Calculated properties

formula  space group  case  method  remark  EA [eV]  expt.
BaLa$_2$Te$_4$  Cmcm  (001) surface plane, BaTe termination above Te, from the bulk band edges  HSE06  -  3.98  -
NaFeZr$_2$F$_{11}$  C2/m  (11$\bar{1}$) surface plane, FeF$_2$ termination above F, from the bulk band edges  r²SCAN+U  -  2.78  -
Gd$_{11}$Y$_5$O$_{24}$  C2  (001) surface plane, GdO$_2$ termination above O, 2 Y, O, GdO$_2$, GdO$_3$ and GdY, from the bulk band edges  r2SCAN  -  0.95  -
NiTiO3  R3c  (11-20) surface, ending in O over O and O, from the bulk band edges  r²SCAN+U  -  3.66  -
SrVHTeO$_6$  P2$_1$/c  (100) surface plane, SrHO termination above O, from the bulk band edges  r2SCAN  -  2.83  -
GaAlN$_2$  P3m1  (10$\bar{1}$0) surface plane, GaN termination above AlN, from the bulk band edges  r2SCAN  -  2.67  -
K$_2$FeP$_2$O$_7$  P$\bar{4}$2$_1$m  (001) surface plane, 2 K termination above 2 O, from the bulk band edges  r²SCAN+U  -  -0.82  -
PtGaTaO$_6$  P4$_2$nm  (110) surface plane, 3 O termination above Pt$_2$Ga$_2$Ta$_2$O$_6$, from the bulk band edges  r2SCAN  -  5.84  -
BaTe  Pm$\bar{3}$m  (321) surface plane, BaTe termination above BaTe, from the bulk band edges  HSE06  -  2.66  BaTe (cubic, Fm-3m): electron affinity = 1.43 eV (298 K)
petedunnite (CaZnSi$_2$O$_6$)  -  (11$\bar{1}$) surface plane, Si termination above 2 O, from the bulk band edges  r2SCAN  -  2.03  -
double perovskite Ca$_2$MgWO$_6$  -  (001) surface plane, Ca$_2$O$_2$ termination above 2 O, from the bulk band edges  r2SCAN  -  1.55  -
Ca$_3$Cr$_3$(PO$_4$)$_4$  P$\bar{1}$  (100) surface plane, Ca termination above O, from the bulk band edges  r²SCAN+U  -  1.47  -
Sr$_6$Sc$_2$Al$_4$O$_{15}$  C2  (100) surface plane, Sr termination above O, from the bulk band edges  r2SCAN  -  -2.07  -
Pr2O2Se  P-3m1  (01-11) surface, ending in O over Pr, from the bulk band edges  r2SCAN  4f levels left out  2.52  -
wadsleyite (Mg$_2$SiO$_4$)  Imma  (120) surface plane, 2 O (out of Mg$_4$O$_8$) termination above Si, Mg$_4$O$_6$ (out of Mg$_4$O$_8$) and Si, from the bulk band edges  HSE06  -  1.32  -
Gd2S3-type Y$_2$O$_3$  Pnma  (101) surface plane, Y termination above O, from the bulk band edges  HSE06  -  1.06  Y2O3 (Ia-3): electron affinity = 1.84 eV